First-principles data

Compound & System & Functional & Remark & log10 of the first-order rate constant for reaction of the adsorbed species, in s⁻¹, at 250 °C \\
\hline
amorphous Si$_{3}$N$_{4}$ with 4.3×10¹⁴ cm⁻² NH$_{2}$ and 4.3×10¹⁴ cm⁻² NH & reaction [C4H8O]* + Mo(CO)6 → [C4H8O]Mo(CO)5* + CO at a full inhibitor layer of butanal (bound by butanal → C4H8O*; 0.9 per nm²), 1.16 nm² cell, gas at 10 Pa & transition-state theory on HSE06-D3(BJ)//r2SCAN+rVV10 & not checked against measurements; a higher saddle may lie on the way; from a constrained structure, not a true saddle; its edge-sharing tetrahedra may be unusually reactive; one patch of a glass that a learned potential made; the slab has a lower form; with estimated vibrations & -13.3 \\